When a neutral vacant In site (Va_In) in ZnInF5 (C2/c) (cell size N_atoms = 28) is calculated with PBEsol0, the calculated largest gap near E_F is 4.502 eV, the calculated occupied-unoccupied gap is 1.428 eV, the total spin moment per cell is 1 μ_B and the maximum local spin moment is 0.603 μ_B.